Relaxed structures from a DFT study of these cases:
- interstitial Cl in IrSi (Pnma)
- a neutral Ir vacancy in IrSi (Pnma)
- Cl trapped at a vacancy of Ir in IrSi (Pnma)
- a neutral Si vacancy in IrSi (Pnma)
- Cl trapped at a vacancy of Si in IrSi (Pnma)
- Cl migration by the interstitial mechanism in IrSi (Pnma)

They can include metastable forms, forms that only their symmetry keeps from distorting, and reference structures, such as a clean host or a free molecule. Many lattices were held, and may come from another functional. Learned potentials proposed many of the starting structures, and made any amorphous part.

A supercell (1 Cl, 48 Ir and 48 Si atoms), relaxed in r2SCAN:
97
Lattice="0 9.7849 6.2728 0 -9.7849 6.2728 11.097 0 6.2728" pbc="T T T"
Ir 0.009 1.021 1.181
Si 1.029 -2.541 3.442
Si 1.029 0.911 3.443
Si 1.01 4.075 3.498
Ir 2.747 -4.157 4.366
Ir 2.747 2.527 4.366
Ir 0.025 -0.815 4.538
Ir 2.843 -0.816 4.514
Ir 5.593 -0.815 4.974
Ir 5.531 2.511 4.98
Si 3.86 -2.577 5.779
Si 9.318 0.843 5.846
Si 3.86 0.946 5.778
Si 3.809 -5.727 5.89
Si 3.809 4.096 5.891
Si 1.804 -7.316 6.642
Si 1.766 -4.151 6.58
Si 1.766 2.52 6.58
Si 1.804 5.686 6.642
Si 7.315 -0.815 6.692
Si 7.302 2.432 6.687
Cl 0.521 -0.815 6.75
Si 2.622 -0.815 6.922
Ir 0.01 7.134 7.454
Ir 0.015 -5.674 7.554
Ir 5.569 -5.689 7.559
Ir 5.561 -2.452 7.556
Ir 5.561 0.822 7.556
Ir 0.015 4.044 7.554
Ir 5.569 4.059 7.56
Ir 2.787 -8.971 8.103
Ir 2.805 -5.706 8.102
Ir 8.335 -2.443 8.139
Ir 8.335 0.813 8.139
Ir 2.805 4.076 8.102
Ir 8.318 4.065 8.135
Ir 2.788 7.341 8.102
Ir 2.811 -2.718 8.169
Ir 2.811 1.087 8.169
Si 10.142 -0.815 8.72
Si 4.563 -7.342 8.978
Si 4.595 -4.097 9.045
Si 10.048 -4.092 9.02
Si 4.55 -0.815 9.017
Si 4.595 2.466 9.045
Si 10.048 2.462 9.02
Si 4.563 5.712 8.978
Si 4.535 8.97 9.032
Si 6.542 -8.96 9.818
Si 6.534 -5.688 9.786
Si 6.579 -2.44 9.826
Si 6.58 0.81 9.826
Si 1.01 4.08 9.771
Si 6.534 4.058 9.787
Si 6.542 7.33 9.817
Si 1.019 -2.51 9.861
Si 1.017 0.879 9.861
Ir 2.773 -0.814 10.645
Ir 8.265 -7.284 10.727
Ir 8.272 -4.15 10.688
Ir 2.766 -4.136 10.7
Ir 2.766 2.505 10.7
Ir 8.272 2.521 10.688
Ir 8.265 5.655 10.727
Ir 8.334 8.97 10.738
Ir 8.382 -0.816 10.768
Ir 11.037 -4.096 11.245
Ir 0.021 -0.817 11.228
Ir 5.555 -0.815 11.25
Ir 11.037 2.466 11.245
Ir 11.067 -7.242 11.258
Ir 5.533 -4.075 11.278
Ir 5.533 2.444 11.278
Ir 5.531 5.645 11.253
Ir 11.068 5.613 11.258
Si 9.256 -2.551 12.133
Si 3.772 -2.441 12.115
Si 3.773 0.811 12.116
Si 9.255 0.921 12.131
Si 9.318 7.312 12.12
Si 9.299 -5.699 12.189
Si 9.299 4.07 12.189
Si 7.326 -0.815 12.94
Si 7.289 -4.075 12.975
Si 1.708 -0.815 12.963
Si 7.29 2.445 12.975
Si 7.302 5.723 12.959
Ir 5.551 -2.411 13.828
Ir 5.551 0.781 13.829
Ir 11.091 -2.83 13.909
Ir 11.09 1.2 13.909
Ir 8.325 -2.424 14.409
Ir 8.324 0.793 14.409
Ir 8.318 4.091 14.408
Si 10.025 -0.815 15.326
Si 9.99 -4.197 15.395
Si 9.99 2.568 15.395

A supercell (1 Cl, 48 Ir and 48 Si atoms), relaxed in r2SCAN:
97
Lattice="0 9.7849 6.2728 0 -9.7849 6.2728 11.097 0 6.2728" pbc="T T T"
Ir 0.019 0.852 1.308
Si 0.988 0.808 3.534
Si 1.017 -2.437 3.552
Si 1.02 4.086 3.562
Ir 2.752 -4.042 4.429
Ir 2.748 -0.762 4.401
Ir 2.741 2.38 4.435
Ir 5.445 -0.659 4.637
Ir 0.003 -4.077 5.006
Ir 5.495 2.428 4.983
Ir 0 5.735 4.99
Si 3.722 -5.68 5.882
Si 3.81 -2.433 5.858
Si 3.804 0.813 5.919
Si 9.352 0.867 5.92
Si 3.714 4.03 5.888
Cl 7.108 -1.163 6.052
Si 1.734 -0.815 6.63
Si 7.287 2.501 6.613
Si 1.766 -7.32 6.669
Si 1.782 -4.033 6.682
Si 1.773 2.409 6.696
Si 1.774 5.692 6.676
Ir 5.548 -5.703 7.544
Ir 0.011 0.819 7.538
Ir 0.045 -5.665 7.569
Ir 0.043 4.058 7.568
Ir 5.544 4.054 7.552
Ir 0.007 7.285 7.588
Ir 5.586 -2.658 7.708
Ir 5.602 0.98 7.703
Ir 2.771 -8.948 8.099
Ir 2.774 -5.687 8.141
Ir 2.785 -2.383 8.101
Ir 2.804 0.754 8.123
Ir 2.774 4.062 8.142
Ir 8.367 4.1 8.123
Ir 2.773 7.319 8.115
Si 7.27 -0.801 8.23
Ir 8.394 1.162 8.185
Ir 8.376 -2.817 8.261
Si 4.529 8.991 8.732
Si 4.46 -7.314 9.001
Si 4.571 -0.832 8.999
Si 10.088 -0.824 8.955
Si 4.489 5.683 9.011
Si 4.495 -4.162 9.081
Si 10.18 -4.161 9.078
Si 4.496 2.508 9.065
Si 10.18 2.526 9.055
Si 6.538 -8.803 9.626
Si 6.557 -5.765 9.746
Si 6.56 4.118 9.748
Si 6.495 7.281 9.717
Si 1.004 -2.42 9.789
Si 1.009 0.784 9.79
Si 1.018 4.063 9.846
Si 6.554 -2.597 10.022
Si 6.548 0.957 9.981
Ir 8.284 -0.805 10.599
Ir 8.299 -7.347 10.664
Ir 8.32 -4.27 10.721
Ir 2.741 -4.087 10.702
Ir 2.765 -0.823 10.698
Ir 2.734 2.441 10.695
Ir 8.321 2.58 10.684
Ir 8.306 5.711 10.69
Ir 11.036 -0.817 11.24
Ir 11.082 -7.385 11.271
Ir 5.508 -4.29 11.282
Ir 5.557 -0.805 11.285
Ir 11.096 2.45 11.274
Ir 5.503 2.615 11.26
Ir 5.505 5.675 11.254
Si 3.771 -2.464 12.121
Si 9.287 -2.486 12.084
Si 3.753 0.821 12.118
Si 9.304 0.855 12.077
Si 9.401 7.271 12.142
Si 9.39 -5.763 12.188
Si 9.388 4.109 12.159
Si 7.316 -4.151 12.903
Si 7.326 2.529 12.854
Si 7.306 5.626 12.895
Si 1.741 -0.824 12.952
Si 7.282 -0.809 13.007
Ir 5.548 1.011 13.72
Ir 5.542 -2.61 13.751
Ir 11.079 -2.458 13.818
Ir 8.333 0.954 14.292
Ir 8.3 -2.552 14.357
Ir 8.374 4.04 14.384
Si 10.072 -0.807 15.205
Si 10.102 -4.06 15.295
Si 10.134 2.435 15.287
Ir 8.306 -0.55 16.734
Ir 11.038 -0.818 17.55

A supercell (1 Cl, 48 Ir and 48 Si atoms), relaxed in r2SCAN:
97
Lattice="0 9.7849 6.2728 0 -9.7849 6.2728 11.097 0 6.2728" pbc="T T T"
Ir 0.049 0.685 1.4
Si 1.049 -2.462 3.534
Si 0.98 4.082 3.531
Si 1.019 0.78 3.649
Ir 2.77 -4.111 4.413
Ir 2.737 2.495 4.42
Ir 2.821 -0.852 4.454
Ir 5.622 -0.748 4.901
Ir 0.038 -7.066 5.049
Ir 5.507 2.522 5.005
Ir 0.03 -0.924 5.058
Ir 8.364 -0.482 5.247
Si 3.765 -5.698 5.941
Si 3.811 -2.491 5.86
Si 3.751 0.842 5.856
Si 3.762 4.057 5.92
Si 1.787 -4.085 6.64
Si 1.799 -0.837 6.718
Si 7.349 2.45 6.686
Si 1.786 2.485 6.664
Si 1.774 5.721 6.663
Si 1.787 -7.313 6.754
Si 6.911 -0.956 6.99
Ir 5.526 -2.716 7.542
Ir 5.537 0.961 7.53
Ir 5.552 -5.727 7.565
Ir 0.032 -5.633 7.593
Ir 0.008 -2.606 7.557
Ir 0.002 1.064 7.568
Ir 5.559 4.021 7.562
Ir 0.02 4.146 7.558
Ir 0.004 7.286 7.562
Ir 8.333 0.649 7.947
Ir 2.76 -9.014 8.14
Ir 2.79 -2.517 8.133
Ir 2.758 0.864 8.144
Ir 2.795 4.104 8.121
Ir 8.358 4.114 8.142
Ir 2.788 7.301 8.13
Ir 2.784 -5.655 8.159
Ir 8.3 -2.628 8.238
Si 4.561 -0.841 8.903
Si 4.485 -7.338 9.012
Si 10.074 -0.913 9.044
Si 10.147 2.433 8.972
Si 4.492 2.463 9.046
Si 4.559 5.688 8.986
Si 4.543 8.986 8.983
Si 4.511 -4.16 9.1
Si 10.086 -4.08 9.06
Si 6.584 0.843 9.736
Si 1.04 4.19 9.744
Si 6.491 -8.815 9.804
Si 6.554 -5.731 9.768
Si 6.562 4.023 9.756
Si 1.084 -2.544 9.868
Si 6.522 -2.489 9.905
Si 6.45 7.219 9.861
Si 1.075 0.956 9.986
Ir 8.321 2.39 10.593
Ir 8.297 -7.268 10.695
Ir 8.288 -4.162 10.71
Ir 2.749 -4.136 10.725
Ir 2.836 -0.864 10.695
Ir 8.355 -0.738 10.699
Ir 2.763 2.558 10.724
Ir 8.27 5.622 10.688
Ir 5.588 -0.723 11.194
Ir 5.517 2.45 11.236
Ir 5.504 -4.207 11.29
Ir 11.079 -4.06 11.269
Ir 0.087 -0.846 11.268
Ir 11.085 2.495 11.271
Ir 5.508 5.54 11.252
Ir 11.056 5.696 11.284
Si 3.824 -2.465 12.124
Si 9.284 -2.459 12.12
Si 3.752 0.823 12.118
Si 9.386 0.839 12.135
Si 9.339 4.041 12.126
Si 9.701 -8.659 12.185
Si 9.325 -5.66 12.218
Si 9.287 7.283 12.179
Si 7.268 2.542 12.825
Si 7.248 -4.175 12.891
Si 1.832 -0.866 12.94
Si 7.307 -0.778 12.948
Si 7.305 5.667 12.884
Ir 5.528 -2.413 13.823
Ir 5.522 0.852 13.821
Ir 8.257 -2.702 14.321
Ir 8.287 1.145 14.318
Ir 8.342 4.095 14.373
Si 10.793 -0.773 15.156
Si 10.095 2.555 15.345
Si 10.065 -4.083 15.352
Cl 8.707 -0.809 15.582

A supercell (1 Cl, 48 Ir and 48 Si atoms), relaxed in r2SCAN:
97
Lattice="0 9.7849 6.2728 0 -9.7849 6.2728 11.097 0 6.2728" pbc="T T T"
Ir 0.033 0.863 1.31
Si 0.997 -2.432 3.535
Si 1.003 0.795 3.531
Si 1.065 4.022 3.507
Ir 2.77 -4.002 4.424
Ir 2.77 -0.797 4.42
Ir 2.764 2.371 4.422
Ir 5.505 -0.737 4.718
Ir 0 -7.348 5.001
Ir 0.014 -4.089 4.988
Ir 0.012 2.448 4.995
Ir 5.509 2.402 4.985
Ir 0.016 5.529 5.003
Si 3.737 -5.656 5.867
Si 3.807 -2.426 5.905
Si 3.814 0.79 5.912
Si 9.353 0.902 5.935
Si 3.732 4.016 5.896
Cl 7.269 -1.257 6.054
Si 7.284 2.49 6.623
Si 1.8 -7.331 6.671
Si 1.774 -4.031 6.68
Si 1.724 -0.83 6.658
Si 1.804 2.409 6.681
Si 1.772 5.685 6.694
Ir 5.557 -5.692 7.547
Ir 0.029 0.879 7.52
Ir 0.06 -5.711 7.555
Ir 0.052 4.022 7.579
Ir 5.551 4.044 7.561
Ir 5.558 -2.647 7.699
Ir 5.607 0.952 7.691
Ir 2.787 -8.979 8.108
Ir 2.797 -5.676 8.122
Ir 2.757 -2.406 8.14
Ir 2.82 0.751 8.118
Ir 2.792 4.055 8.145
Ir 8.371 4.08 8.143
Ir 2.739 7.349 8.102
Si 7.251 -0.803 8.215
Ir 8.398 1.149 8.195
Ir 8.316 -2.84 8.374
Si 4.53 8.982 8.816
Si 10.055 -0.82 8.942
Si 4.485 -7.324 8.988
Si 10.184 -4.155 9.044
Si 4.561 -0.845 9.009
Si 4.499 5.7 8.995
Si 4.5 -4.154 9.093
Si 4.514 2.495 9.065
Si 10.175 2.508 9.069
Si 6.535 -8.843 9.654
Si 1.043 0.851 9.75
Si 6.537 7.272 9.704
Si 6.548 -5.771 9.76
Si 1.042 4.075 9.831
Si 6.55 4.119 9.761
Si 0.967 -2.441 9.885
Si 6.567 -2.603 10.047
Si 6.533 0.951 9.984
Ir 8.295 -0.772 10.623
Ir 8.3 -7.336 10.676
Ir 2.749 -4.128 10.718
Ir 2.772 -0.802 10.703
Ir 2.753 2.449 10.693
Ir 8.314 2.56 10.7
Ir 8.334 5.659 10.697
Ir 8.328 -4.303 10.752
Ir 11.052 -0.812 11.24
Ir 5.532 5.715 11.244
Ir 5.515 -4.287 11.297
Ir 5.568 -0.821 11.28
Ir 5.505 2.614 11.273
Si 9.605 7.299 11.873
Si 3.759 -2.466 12.11
Si 9.288 -2.491 12.077
Si 3.772 0.82 12.123
Si 9.313 0.863 12.1
Si 9.386 -5.77 12.213
Si 9.369 4.07 12.199
Si 7.314 -4.157 12.925
Si 1.736 -0.81 12.933
Si 7.308 2.522 12.875
Si 7.332 5.647 12.91
Si 7.315 -0.808 13.005
Ir 5.557 0.952 13.742
Ir 5.527 -2.556 13.766
Ir 11.063 -2.483 13.847
Ir 11.048 7.334 13.796
Ir 8.342 0.966 14.312
Ir 8.304 -2.558 14.356
Ir 8.371 4.04 14.407
Si 10.114 -0.773 15.179
Si 10.12 -4.106 15.292
Si 10.126 2.448 15.313
Ir 8.353 -0.524 16.725
Ir 11.065 -0.65 17.523
